Computed values

## substitutional Fe on the Ga site near the a-SiO2/a-InGaZnO4 interface, model 2, z = 4.1 Å into amorphous InGaZnO4, with z = 0 at interface 1
TASK results
remark: one site in one model; shallow levels aren't counted
stable defect charge at E_F − E_V = 0, with E_V that of a-InGaZnO4: 1 e
q at E_F = E_CBM of amorphous InGaZnO4: 0.00 e

## near-interfacial V_O defect with one N atom added, a-Al2O3 on a-InGaZnO4, z = 5.1 Å into amorphous Al2O3, with z = 0 at interface 1
TASK results
remark: one site in one model; shallow levels aren't counted
stable defect charge at E_F − E_V = 0, with E_V that of a-InGaZnO4: 1 e
q at E_F = E_CBM of amorphous InGaZnO4: -1 e